Calculated properties

Task: estimate the a learned potential, on a structure that the potential relaxed and DFT didn't result for Be$_2$Pd$_3$K (P6/mmm, No. 191).
Answer: V$_{MLIP}$ (MLIP-relaxed geometry, not DFT-relaxed) 15.18 A^3/atom, MLIP formation energy (MLIP-relaxed structure, no DFT relaxation) -0.325 eV per atom and MLIP energy above competing phases (MLIP-relaxed structure, no DFT relaxation) 172 meV/atom

Task: estimate the a learned potential, on a structure that the potential relaxed and DFT didn't result for Al$_2$CuLi (Cmmm, No. 65).
Answer: V$_{MLIP}$ (MLIP-relaxed geometry, not DFT-relaxed) 15.29 A^3/atom, MLIP formation energy (MLIP-relaxed structure, no DFT relaxation) -0.181 eV per atom and MLIP energy above competing phases (MLIP-relaxed structure, no DFT relaxation) 28 meV/atom

Task: estimate the a learned potential, on a structure that the potential relaxed and DFT didn't result for AgSn4PTe4 (I4/m).
Answer: V$_{MLIP}$ (MLIP-relaxed geometry, not DFT-relaxed) 27.33 A^3/atom, MLIP formation energy (MLIP-relaxed structure, no DFT relaxation) -0.150 eV per atom and MLIP energy above competing phases (MLIP-relaxed structure, no DFT relaxation) 103 meV/atom

Task: estimate the a learned potential, on a structure that the potential relaxed and DFT didn't result for Be$_3$CO (R3m, No. 160).
Answer: V$_{MLIP}$ (MLIP-relaxed geometry, not DFT-relaxed) 7.05 A^3/atom, MLIP formation energy (MLIP-relaxed structure, no DFT relaxation) -1.257 eV per atom and MLIP energy above competing phases (MLIP-relaxed structure, no DFT relaxation) 212 meV/atom

Q: What does a learned potential, on a structure that the potential relaxed and DFT didn't give for BiPdBaTe (P4/nmm, No. 129)?
A: The V$_{MLIP}$ (MLIP-relaxed geometry, not DFT-relaxed) is 30.90 A^3/atom, the MLIP formation energy (MLIP-relaxed structure, no DFT relaxation) is -1.023 eV per atom and the MLIP energy above competing phases (MLIP-relaxed structure, no DFT relaxation) is 174 meV/atom.

Q: What does a learned potential, on a structure that the potential relaxed and DFT didn't give for NaK$_2$B$_3$F$_{12}$ (P2$_1$2$_1$2$_1$, No. 19)?
A: The V$_{MLIP}$ (MLIP-relaxed geometry, not DFT-relaxed) is 15.26 A^3/atom, the MLIP formation energy (MLIP-relaxed structure, no DFT relaxation) is -3.228 eV per atom and the MLIP energy above competing phases (MLIP-relaxed structure, no DFT relaxation) is 32 meV/atom.

Task: estimate the a learned potential, on a structure that the potential relaxed and DFT didn't result for W2ReOs4SiB2 (P4/mbm).
Answer: V$_{MLIP}$ (MLIP-relaxed geometry, not DFT-relaxed) 12.41 A^3/atom, MLIP formation energy (MLIP-relaxed structure, no DFT relaxation) -0.202 eV per atom and MLIP energy above competing phases (MLIP-relaxed structure, no DFT relaxation) 35 meV/atom

Task: estimate the a learned potential, on a structure that the potential relaxed and DFT didn't result for Pd$_2$Zr$_3$C (P4$_1$32, No. 213).
Answer: V$_{MLIP}$ (MLIP-relaxed geometry, not DFT-relaxed) 16.42 A^3/atom, MLIP formation energy (MLIP-relaxed structure, no DFT relaxation) -0.598 eV per atom and MLIP energy above competing phases (MLIP-relaxed structure, no DFT relaxation) 220 meV/atom

Task: estimate the a learned potential, on a structure that the potential relaxed and DFT didn't result for Pt$_2$MgLiB (Pmc2$_1$, No. 26).
Answer: V$_{MLIP}$ (MLIP-relaxed geometry, not DFT-relaxed) 13.81 A^3/atom, MLIP formation energy (MLIP-relaxed structure, no DFT relaxation) -0.502 eV per atom and MLIP energy above competing phases (MLIP-relaxed structure, no DFT relaxation) 97 meV/atom

Q: What does a learned potential, on a structure that the potential relaxed and DFT didn't give for BiSr$_2$Ba$_2$ (I4/mmm, No. 139)?
A: The V$_{MLIP}$ (MLIP-relaxed geometry, not DFT-relaxed) is 49.44 A^3/atom, the MLIP formation energy (MLIP-relaxed structure, no DFT relaxation) is -0.466 eV per atom and the MLIP energy above competing phases (MLIP-relaxed structure, no DFT relaxation) is 106 meV/atom.

Task: estimate the a learned potential, on a structure that the potential relaxed and DFT didn't result for Sn$_2$MnF$_6$ (Ccc2, No. 37).
Answer: V$_{MLIP}$ (MLIP-relaxed geometry, not DFT-relaxed) 15.01 A^3/atom, MLIP formation energy (MLIP-relaxed structure, no DFT relaxation) -2.541 eV per atom and MLIP energy above competing phases (MLIP-relaxed structure, no DFT relaxation) 33 meV/atom

Task: estimate the a learned potential, on a structure that the potential relaxed and DFT didn't result for K2GeTeO6 (P-31c).
Answer: V$_{MLIP}$ (MLIP-relaxed geometry, not DFT-relaxed) 14.72 A^3/atom, MLIP formation energy (MLIP-relaxed structure, no DFT relaxation) -1.624 eV per atom and MLIP energy above competing phases (MLIP-relaxed structure, no DFT relaxation) 133 meV/atom

Task: estimate the a learned potential, on a structure that the potential relaxed and DFT didn't result for Li$_2$Si$_6$O$_{13}$ (Cc, No. 9).
Answer: V$_{MLIP}$ (MLIP-relaxed geometry, not DFT-relaxed) 13.60 A^3/atom, MLIP formation energy (MLIP-relaxed structure, no DFT relaxation) -3.075 eV per atom and MLIP energy above competing phases (MLIP-relaxed structure, no DFT relaxation) 26 meV/atom

Q: What does a learned potential, on a structure that the potential relaxed and DFT didn't give for Al$_4$SrS$_7$ (P6$_3$, No. 173)?
A: The V$_{MLIP}$ (MLIP-relaxed geometry, not DFT-relaxed) is 22.06 A^3/atom, the MLIP formation energy (MLIP-relaxed structure, no DFT relaxation) is -1.491 eV per atom and the MLIP energy above competing phases (MLIP-relaxed structure, no DFT relaxation) is 85 meV/atom.

Task: estimate the a learned potential, on a structure that the potential relaxed and DFT didn't result for SnY$_2$Te$_5$Se$_2$ (Cmcm, No. 63).
Answer: V$_{MLIP}$ (MLIP-relaxed geometry, not DFT-relaxed) 27.52 A^3/atom, MLIP formation energy (MLIP-relaxed structure, no DFT relaxation) -1.049 eV per atom and MLIP energy above competing phases (MLIP-relaxed structure, no DFT relaxation) 35 meV/atom

Task: estimate the a learned potential, on a structure that the potential relaxed and DFT didn't result for PtRe$_2$ (Cmcm, No. 63).
Answer: V$_{MLIP}$ (MLIP-relaxed geometry, not DFT-relaxed) 14.54 A^3/atom, MLIP formation energy (MLIP-relaxed structure, no DFT relaxation) -0.167 eV per atom and MLIP energy above competing phases (MLIP-relaxed structure, no DFT relaxation) 44 meV/atom